Task: estimate the r²SCAN+rVV10 result for PtSn₂S₄Se₂ (space group C2/m, monoclinic).
Answer: calculated E_g^dir 1.334 eV

Q: What does SevenNet-l3i5 (machine-learned potential) give for Tl₄F₃Br (space group Pmmm, orthorhombic)?
A: The minimum optical phonon frequency ω_min at the Γ point (imaginary modes negative) is -111.6 cm⁻¹.

Q: What does revTPSS give for RhNaS₂ (space group P-3m1, trigonal)?
A: The cell volume per atom is 17.8 Å³ per atom.

Task: estimate the PET-OMat-S (machine-learned potential) result for Ni₈IrCoNb₂ (space group P-4m2, tetragonal) (-1.6% uniaxial strain parallel to [100]).
Answer: total energy per atom referenced to zero strain 2.910 meV atom⁻¹ and longitudinal stress in uniaxial tension (+) or compression (−) -4.890 GPa

Task: estimate the r²SCAN+rVV10 result for C5RuSe5 (space group C2/c) (at 8 GPa).
Answer: cell volume per atom 18.2 Å³ per atom

Task: estimate the r²SCAN+rVV10 result for MoV₂Te₆ (space group P-1, triclinic) (remark: doubtful).
Answer: cell volume per atom 26.2 Å³ per atom

Q: What does HSE06 give for Y2Bi4O9 (space group C2/m)?
A: The calculated E_g^dir is 2.008 eV.

Task: estimate the r2SCAN result for Sr2WO4 (space group I4/mmm) (+3% biaxial strain in the (100) plane).
Answer: strain perpendicular to the (100) plane -2.557 %

Q: What does r2SCAN give for Ga₂Co₄MnV (space group R-3m, rhombohedral)?
A: The calculated bandgap energy is 0.00 eV.

Q: What does SOGGA give for Cu₆IrNi (space group P4/mmm, tetragonal) ((001) plane strained biaxially by +2%)?
A: The density of states N(E) averaged over approximately E_F ± 0.2 eV is 0.665 states/eV per atom, the total energy per atom referenced to zero strain is 1.392 meV atom⁻¹ and the average in-plane stress (tensile positive) is 0.984 GPa.

Q: What does PBEsol give for Mn₆PdFe₂ (space group C2/m, monoclinic) ((001) plane strained biaxially by +0.8%) (remark: not the ground state; doubtful)?
A: The largest Mn–ligand distance in the first coordination shell is 2.753 Å and the strain perpendicular to the (001) plane is -0.679 %.

Q: What does PBEsol give for Fe₄Ge (space group I4/m, tetragonal) (parallel spin configuration)?
A: The density of states N(E) averaged over approximately E_F ± 0.4 eV is 0.820 states/eV per atom, the spin polarisation near the Fermi level is 3.54 % and the maximum atom-resolved spin moment is 2.086 μ_B.

Task: estimate the SevenNet-l3i5 (machine-learned potential) result for ordered Mg₀.₂₅Hg₀.₇₅S₀.₅Se₀.₅ (space group R-3m, rhombohedral).
Answer: heat of formation -0.32 eV atom⁻¹

Q: What does LDA give for Sc₂Pb₂S₃Po₂ (space group P-3m1, trigonal)?
A: The calculated bandgap energy is 0.00 eV.

Task: estimate the LDA result for wolframite-type MgWO4 (space group P2/c) (+1% biaxial strain in the (001) plane, other dimensions held) (remark: doubtful).
Answer: harmonic average of the effective mass of holes over crystal directions 3.796 m0

Q: What does LDA give for BeRbSb (space group P6₃/mmc, hexagonal)?
A: The harmonic average of the effective mass of holes over crystal directions is 0.267 m0.

Q: What does HSE06+BSE give for tetragonal perovskite NbKO₃ (+2% (110) biaxial strain, out-of-plane dimension fixed)?
A: The binding energy of the lowest Q = 0 exciton is 0.496 eV, the photon energy of the first optically allowed exciton resonance is 3.227 eV and the real part of the complex refractive index at 589 nm with excitonic effects is 2.380.
As measured, unstrained NbKO3 (amorphous) has a refractive index of 2.119 (barrier layer amorphised by He ion implantation, waveguide mode profiling).

Q: What does PBEsol give for Mg₃Tm (space group Pm-3m, cubic) (at the lattice parameters of TmIn₃)?
A: The density of states N(E) averaged over approximately E_F ± 0.2 eV is 3.175 states/eV per atom, the mean carrier speed at the Fermi energy is 1.273 10⁵ m/s, the spin polarisation near the Fermi level is -75.98 % and the maximum atom-resolved spin moment is 1.284 μ_B.

Task: estimate the PBEsol result for Al₆CuNiIr₂ (space group Amm2, orthorhombic) (10 GPa).
Answer: cell volume per atom 12.8 Å³ per atom

Task: estimate the r2SCAN result for a two-dimensional structure of CdGe₅O₆.
Answer: nearest-neighbor distance averaged over all atoms 1.964 Å, thickness excluding van der Waals radii 2.057 Å, a-axis length 4.158 Å, unit-cell edge length b 9.306 Å and average distance from the Ge site to its 4 nearest neighbors 2.081 Å

Task: estimate the MACE-MPA-0 (machine-learned potential) result for Co₂VHfB₆ (space group C2/m, monoclinic).
Answer: bulk modulus K 291 GPa

Q: What does PET-OMat-S (machine-learned potential) give for CdSnAsP (space group Ama2) (C2 order with 58% unlike pairs)?
A: The heat of formation is -0.10 eV atom⁻¹.

Q: What does r2SCAN give for Bi₂Sr₂S₇ (space group Imma, orthorhombic) (remark: doubtful)?
A: The density of states N(E) averaged over approximately E_F ± 0.4 eV is 0.221 states/eV per atom.

Task: estimate the r2SCAN result for LuNiGa5 (space group P4/mmm).
Answer: bulk modulus K 94 GPa